{"compound": "SnP3", "space_group": "R-3m", "method": "r2SCAN", "density [g cm⁻³]": 4.13, "decomposition energy (negative if stable) [meV/atom]": 5, "total density of states (TDOS) at EF [per eV per atom]": 0.21, "experiment": "density = 4.1 g/cm³ (273 K)"}
{"compound": "NbTeI", "space_group": "C2/m, No. 12", "method": "r2SCAN+rVV10", "density [g cm⁻³]": 6.61, "decomposition energy (negative if stable) [meV/atom]": 9, "cohesive energy Ec [eV/atom]": 4.19, "total density of states (TDOS) at EF [per eV per atom]": 0.33}
{"compound": "Ba2MgGe2", "space_group": "P4/mbm", "method": "r2SCAN+rVV10", "density [g cm⁻³]": 4.82, "decomposition energy (negative if stable) [meV/atom]": 193, "cohesive energy Ec [eV/atom]": 3.38, "total density of states (TDOS) at EF [per eV per atom]": 0.61}
{"compound": "Cs₂BrClF₂", "space_group": "Cmcm, No. 63", "method": "r2SCAN", "density [g cm⁻³]": 3.88, "decomposition energy (negative if stable) [meV/atom]": 11, "cohesive energy Ec [eV/atom]": 2.96}
{"compound": "rhombohedral PbZrO₃", "space_group": "R3c, No. 161", "method": "PBEsol", "density [g cm⁻³]": 8.09, "experiment": "PbZrO3 (Pbam): density = 8.3 g/cm³"}
{"compound": "NbOCl2", "space_group": "C2", "method": "r2SCAN+rVV10", "density [g cm⁻³]": 3.71, "decomposition energy (negative if stable) [meV/atom]": -37, "cohesive energy Ec [eV/atom]": 5.19}
{"compound": "Ba₂Bi", "space_group": "I4/mmm, No. 139", "method": "r2SCAN+rVV10", "density [g cm⁻³]": 5.34, "decomposition energy (negative if stable) [meV/atom]": 193, "cohesive energy Ec [eV/atom]": 3.17, "total density of states (TDOS) at EF [per eV per atom]": 0.38}
{"compound": "KBiS2", "space_group": "P21/c", "method": "r2SCAN+rVV10", "density [g cm⁻³]": 4.72, "cohesive energy Ec [eV/atom]": 3.32}
{"compound": "BaAcSb", "space_group": "I4/mmm", "method": "r2SCAN+rVV10", "density [g cm⁻³]": 6.61, "cohesive energy Ec [eV/atom]": 3.97, "total density of states (TDOS) at EF [per eV per atom]": 0.817}
{"compound": "Sc₂In₄O₉", "space_group": "P3̄c1, No. 165", "method": "r2SCAN", "density [g cm⁻³]": 6.18, "decomposition energy (negative if stable) [meV/atom]": 41, "cohesive energy Ec [eV/atom]": 5.36}
{"compound": "PdIBr", "space_group": "P2₁/c, No. 14", "method": "r2SCAN+rVV10", "density [g cm⁻³]": 6.02, "decomposition energy (negative if stable) [meV/atom]": 0, "cohesive energy Ec [eV/atom]": 2.80}
{"compound": "MoFeP2", "space_group": "P63/mmc", "method": "r2SCAN", "density [g cm⁻³]": 6.62, "decomposition energy (negative if stable) [meV/atom]": 43, "cohesive energy Ec [eV/atom]": 4.80, "total density of states (TDOS) at EF [per eV per atom]": 0.32}
{"compound": "LaFe2Si2", "space_group": "I4/mmm", "method": "r2SCAN", "density [g cm⁻³]": 5.94, "decomposition energy (negative if stable) [meV/atom]": 26, "cohesive energy Ec [eV/atom]": 5.00}
{"compound": "Na₂Li₂MgTl₅", "space_group": "P4/mbm, No. 127", "method": "r2SCAN", "density [g cm⁻³]": 7.42, "decomposition energy (negative if stable) [meV/atom]": 58, "cohesive energy Ec [eV/atom]": 1.87, "total density of states (TDOS) at EF [per eV per atom]": 0.42}
{"compound": "Ba2Al2GeSi", "space_group": "P-6m2", "method": "r2SCAN", "density [g cm⁻³]": 4.23, "decomposition energy (negative if stable) [meV/atom]": -2, "cohesive energy Ec [eV/atom]": 3.83, "total density of states (TDOS) at EF [per eV per atom]": 0.45}
{"compound": "Ga₃Al", "space_group": "Cm, No. 8", "method": "r2SCAN", "density [g cm⁻³]": 5.08, "decomposition energy (negative if stable) [meV/atom]": 24, "total density of states (TDOS) at EF [per eV per atom]": 0.14}
{"compound": "BaCu₂Zn₃", "space_group": "P6/mmm, No. 191", "method": "r2SCAN", "density [g cm⁻³]": 6.88, "decomposition energy (negative if stable) [meV/atom]": 87, "cohesive energy Ec [eV/atom]": 2.48, "total density of states (TDOS) at EF [per eV per atom]": 0.53}
{"compound": "Mg₅Ga₂Sn", "space_group": "P4/mmm, No. 123", "method": "r2SCAN", "density [g cm⁻³]": 3.86, "decomposition energy (negative if stable) [meV/atom]": 74, "cohesive energy Ec [eV/atom]": 2.31, "total density of states (TDOS) at EF [per eV per atom]": 0.36}
{"compound": "SrAg₂Sn₂Te₄", "space_group": "R3̄m, No. 166", "method": "r2SCAN+rVV10", "density [g cm⁻³]": 6.34, "decomposition energy (negative if stable) [meV/atom]": 47, "cohesive energy Ec [eV/atom]": 3.36}
{"compound": "TmRu₃B₂", "space_group": "P6/mmm, No. 191", "method": "r2SCAN", "density [g cm⁻³]": 10.61, "decomposition energy (negative if stable) [meV/atom]": 28, "total density of states (TDOS) at EF [per eV per atom]": 0.59}
{"compound": "AgGaTeSe", "space_group": "Pna2₁, No. 33", "method": "r2SCAN+rVV10", "density [g cm⁻³]": 5.84, "decomposition energy (negative if stable) [meV/atom]": 11, "cohesive energy Ec [eV/atom]": 3.25}
{"compound": "SbF₃", "space_group": "R3̄, No. 148", "method": "r2SCAN+D4", "density [g cm⁻³]": 4.38, "experiment": "SbF3 (Ama2): density = 4.38 g/cm³"}
{"compound": "ZrTi₂O₃", "space_group": "P6̄2m, No. 189", "method": "r2SCAN+rVV10", "density [g cm⁻³]": 5.97, "decomposition energy (negative if stable) [meV/atom]": 51, "cohesive energy Ec [eV/atom]": 6.92, "total density of states (TDOS) at EF [per eV per atom]": 0.07}
{"compound": "Na2TlIrF6", "space_group": "R3", "method": "r2SCAN", "density [g cm⁻³]": 6.31, "cohesive energy Ec [eV/atom]": 3.90}
{"compound": "TiMo", "space_group": "Imma, No. 74", "method": "PBE", "density [g cm⁻³]": 7.42, "decomposition energy (negative if stable) [meV/atom]": -29, "cohesive energy Ec [eV/atom]": 5.92, "total density of states (TDOS) at EF [per eV per atom]": 1.22}
{"compound": "RbInSi2Te6", "space_group": "P1", "method": "r2SCAN+rVV10", "density [g cm⁻³]": 4.80, "decomposition energy (negative if stable) [meV/atom]": -5, "cohesive energy Ec [eV/atom]": 3.23}
{"compound": "half-Heusler TiIrSb", "space_group": "F-43m", "method": "r2SCAN+rVV10", "density [g cm⁻³]": 10.49, "decomposition energy (negative if stable) [meV/atom]": -221, "cohesive energy Ec [eV/atom]": 6.02}
{"compound": "CaNiAs", "space_group": "P6₃/mmc, No. 194", "method": "PBEsol", "density [g cm⁻³]": 5.10, "total density of states (TDOS) at EF [per eV per atom]": 0.87}
{"compound": "PdGeS₃", "space_group": "C2/m, No. 12", "method": "rev-vdW-DF2", "density [g cm⁻³]": 4.24, "decomposition energy (negative if stable) [meV/atom]": -5, "experiment": "PdGeS3 (monoclinic): density = 4.298 g/cm³ (X-ray density)"}
{"compound": "NSF₃", "space_group": "P6₃mc, No. 186", "method": "r2SCAN+D4", "density [g cm⁻³]": 2.07, "decomposition energy (negative if stable) [meV/atom]": 447}
{"compound": "BaZrTeS₂", "space_group": "P4/nmm, No. 129", "method": "r2SCAN+rVV10", "density [g cm⁻³]": 4.75, "cohesive energy Ec [eV/atom]": 5.22}
{"compound": "Hf₂NCl₂", "space_group": "R3̄m, No. 166", "method": "rev-vdW-DF2", "density [g cm⁻³]": 8.44, "decomposition energy (negative if stable) [meV/atom]": 44, "total density of states (TDOS) at EF [per eV per atom]": 0.22}